r²SCAN-D4//ωB97X-D3(BJ) gives the reactant complex of the gas-phase reaction HfCpCl3 + Si(NH2)4 → Hf(NHSi(NH2)3)Cl3 + CpH (singlet; second reactant: a molecular model of an amino group; surface modeled: silicon nitride) (remark: not checked against measurements) a relative enthalpy at 298 K (vs. separated reactants) of -115.8 kJ/mol.
PBE0-D3(BJ)//ωB97X-D3(BJ) predicts that the reactant complex of the gas-phase reaction Al(CH3CH(CH3)O)(CH3)2 + Si(OH)2(OSiH3)2 → Al(OSi(OH)(OSiH3)2)(CH3)2 + CH3CH(CH3)OH (singlet; second reactant: a molecular model of a geminal silanol; surface modeled: silica) (remark: not checked against measurements) has a relative enthalpy at 298 K (vs. separated reactants) of -108.6 kJ/mol.
PBE0-D3(BJ)//ωB97X-D3(BJ) predicts that an intermediate of the gas-phase ligand exchange Cu(iPr-amd) + BH3 → CuH + BH2N(C(CH3)(NCH(CH3)2))(CH(CH3)2) (singlet, with both the old and the new bonds; iPr-amd: N,N'-diisopropylacetamidinate) (remark: not checked against measurements) has a relative enthalpy at 298 K (vs. separated reactants) of -270.2 kJ/mol.
r²SCAN-D4//ωB97X-D3(BJ) gives the reactant-side complex (gas-phase ligand exchange, NbBr5 + AlI3 → NbBr4I + AlBrI2) (singlet) (remark: not checked against measurements) a relative enthalpy at 298 K (vs. separated reactants) of -45.3 kJ/mol.
PBE0-D3(BJ)//ωB97X-D3(BJ) gives the exit-channel complex of the gas-phase TaF5 + SiH3 → TaF4 + SiH3F abstraction (doublet) (remark: not checked against measurements; strong spin-orbit coupling is left out) a relative enthalpy at 298 K (vs. separated reactants) of -65.0 kJ/mol.
PBE0-D3(BJ)//ωB97X-D3(BJ) predicts that the exit-channel complex of the gas-phase MoI4 + SiH3 → MoI3 + SiH3I abstraction (quartet) (remark: not checked against measurements) has a relative enthalpy at 298 K (vs. separated reactants) of -117.7 kJ/mol.
PW6B95-D3(BJ)//ωB97X-D3(BJ) gives the reactant complex of the gas-phase abstraction Ru(C2H5)Cp(CO)2 + NH2 → Ru(C2H4)Cp(CO)2 + NH3 (doublet) (remark: not checked against measurements) a relative enthalpy at 298 K (vs. separated reactants) of -9.7 kJ/mol.
ωB97M-V//ωB97X-D3(BJ) predicts that the reactant complex of the gas-phase oxidative addition Ru(tmm)(CO)2 + N2H4 → Ru(NH2)2(tmm)(CO)2 (singlet; tmm: trimethylenemethane) (remark: not checked against measurements) has a relative enthalpy at 298 K (vs. separated reactants) of -129.7 kJ/mol.
ωB97M-V//ωB97X-D3(BJ) predicts that the exit-channel complex of the gas-phase MoO2F2 + SiH3 → MoO2F + SiH3F abstraction (doublet) (remark: not checked against measurements) has a relative enthalpy at 298 K (vs. separated reactants) of -140.5 kJ/mol.
ωB97M-V//ωB97X-D3(BJ) predicts that the product complex of the gas-phase reaction Al(CH3)3 + Si(NH2)4 → Al(CH3)2(NH2) + Si(CH3)(NH2)3 (singlet; second reactant: a molecular model of an amino group; surface modeled: silicon nitride) (remark: not checked against measurements) has a relative enthalpy at 298 K (vs. separated reactants) of -124.7 kJ/mol.
ωB97M-V//ωB97X-D3(BJ) gives an intermediate of the gas-phase ligand exchange Ir(acac)(cod) + AlH3 → IrH(cod) + AlH2(acac) (singlet, with both the old and the new bonds; acac: acetylacetonate, cod: 1,5-cyclooctadiene) (remark: not checked against measurements) a relative enthalpy at 298 K (vs. separated reactants) of -169.2 kJ/mol.
r²SCAN-D4//ωB97X-D3(BJ) predicts that the reactant complex of the gas-phase abstraction Ir(MeCp)(cod) + H → Ir(cyclo[C(CH2)CHCHCHCH])(cod) + H2 (doublet; cod: 1,5-cyclooctadiene) (remark: not checked against measurements) has a relative enthalpy at 298 K (vs. separated reactants) of -1.2 kJ/mol.
r²SCAN-D4//ωB97X-D3(BJ) gives the reactant complex of the gas-phase reaction MoO2Br2 + Si(NH2)3 → MoO2Br + SiBr(NH2)3 (doublet; second reactant: a molecular model of a K centre, which is a threefold Si with an unpaired electron; surface modeled: silicon nitride) (remark: not checked against measurements) a relative enthalpy at 298 K (vs. separated reactants) of -84.9 kJ/mol.
PBE0-D3(BJ)//ωB97X-D3(BJ) gives the product complex of the gas-phase ligand exchange IrF6 + Al(C2H5)3 → Ir(C2H5)F5 + Al(C2H5)2F (quartet) (remark: not checked against measurements; strong spin-orbit coupling is left out) a relative enthalpy at 298 K (vs. separated reactants) of -538.7 kJ/mol.
PW6B95-D3(BJ)//ωB97X-D3(BJ) gives the reactant complex (RC) for the insertion reaction MoCl5 + SiCl2 → Mo(SiCl3)Cl4 in the gas phase (doublet) (remark: not checked against measurements) a relative enthalpy at 298 K (vs. separated reactants) of -55.8 kJ/mol.
PBE0-D3(BJ)//ωB97X-D3(BJ) predicts that the reactant complex (RC) for the insertion reaction GeH4 + GeH2 → GeH3GeH3 in the gas phase (singlet) (remark: not checked against measurements) has a relative enthalpy at 298 K (vs. separated reactants) of -47.4 kJ/mol.
r²SCAN-D4//ωB97X-D3(BJ) predicts that the reactant complex of the gas-phase ligand exchange MoO2Br2 + Al(N(CH3)2)3 → MoO2(N(CH3)2)Br + Al(N(CH3)2)2Br (singlet) (remark: not checked against measurements) has a relative enthalpy at 298 K (vs. separated reactants) of -132.3 kJ/mol.
PW6B95-D3(BJ)//ωB97X-D3(BJ) predicts that the reactant complex of the gas-phase oxidative addition Ir(acac) + CH3OH → IrH(CH3O)(acac) (singlet; acac: acetylacetonate) (remark: not checked against measurements) has a relative enthalpy at 298 K (vs. separated reactants) of -113.2 kJ/mol.
PW6B95-D3(BJ)//ωB97X-D3(BJ) predicts that the post-reactive complex for PtCl2(CO)2 + Al(CH3)3 → Pt(CH3)Cl(CO)2 + Al(CH3)2Cl (ligand exchange, gas phase) (singlet) (remark: not checked against measurements) has a relative enthalpy at 298 K (vs. separated reactants) of -182.0 kJ/mol.
PBE0-D3(BJ)//ωB97X-D3(BJ) predicts that the entrance-channel complex of the gas-phase WOCl4 + N2H4 → W(NH2NH)(OH)Cl4 addition (singlet) (remark: not checked against measurements) has a relative enthalpy at 298 K (vs. separated reactants) of -82.0 kJ/mol.
ωB97M-V//ωB97X-D3(BJ) predicts that the reactant complex of the gas-phase reaction Si(CH3)2(N(CH3)2)2 + B(OH)(OSiH3)2 → Si(CH3)2(N(CH3)2)(OB(OSiH3)2) + HN(CH3)2 (singlet; second reactant: a molecular model of boron's hydroxyl; surface modeled: silica) (remark: not checked against measurements) has a relative enthalpy at 298 K (vs. separated reactants) of -41.0 kJ/mol.
PBE0-D3(BJ)//ωB97X-D3(BJ) predicts that an intermediate of the gas-phase oxidative addition Co(CH2CHCH2)(CO)2 + H2 → CoH2(CH2CHCH2)(CO)2 (singlet, with both the old and the new bonds) (remark: not checked against measurements) has a relative enthalpy at 298 K (vs. separated reactants) of 0.3 kJ/mol.
ωB97M-V//ωB97X-D3(BJ) predicts that a ligand-exchange intermediate for ZrCl4(g) + AlH(CH3)2(g) → ZrHCl3(g) + Al(CH3)2Cl(g) (singlet, with both the old and the new bonds) (remark: not checked against measurements) has a relative enthalpy at 298 K (vs. separated reactants) of -94.2 kJ/mol.
r²SCAN-D4//ωB97X-D3(BJ) gives the reactant-side complex in the gas-phase protolytic ligand exchange AlF3 + CH3CH(CH3)OH → Al(CH3CH(CH3)O)F2 + HF (singlet) (remark: not checked against measurements) a relative enthalpy at 298 K (vs. separated reactants) of -156.7 kJ/mol.